First-principles data

CdIn2GeBi4 in I-42m was studied in PBEsol, where its calculated band gap equals 0.0 eV.
Within r²SCAN, MnCdNi2 in I4/mmm (in the unit cell of MnCdAl2) is found to have a density of states within about 0.4 eV of the Fermi level of 0.634 states/eV per atom, a largest spin moment on one atom of 4.316 μB and an orbital moment of the most magnetic element of 0.008 μB.
Within LDA, Pb3TaTi2O9 in P-3m1 (remark: doubtful: it includes the strain energy of another functional's geometry) is found to have an energy of formation of -2.8 eV per atom.
TiMo3W2PtAl in Pm was studied in EAM (force field), where its volume equals 17 Å³ per atom.
HfNbVTe6 in P3m1 was studied in HSE06, where its calculated band gap equals 0.0 eV.
discandium carbide (Sc2C) in P-3m1 was studied in HSE06, where its volume equals 18 Å³ per atom.
Mn6S4SeTe in Cm (under uniaxial strain of +1% in the [001] direction) was studied in HSE06 (remark: not the ground state), where its net moment equals 2.5 μB per atom.
Pb2Hg2STe3 in P3m1 was studied in BLYP, where its calculated band gap equals 0.0 eV.
Within GFN1-xTB (tight binding), B3 beryllium telluride (under uniaxial strain of -2.4% in the [110] direction) is found to have an energy relative to the unstrained cell of 5.996 meV/atom and a uniaxial stress, positive in tension of -3.766 GPa.
Within BEEF-vdW, ordered Zr0.75Ti0.25Se2 in Cmmm (remark: without LO-TO splitting) is found to have a top optical phonon of 249 cm⁻¹.
scheelite-type lithium lutetium fluoride was studied in mBEEF, where its energy of formation equals -4.0 eV per atom.
BaSrTiSe4 in P21/m was studied in r²SCAN (remark: doubtful), where its hole mass (harmonic mean over directions) equals 0.832 m_e.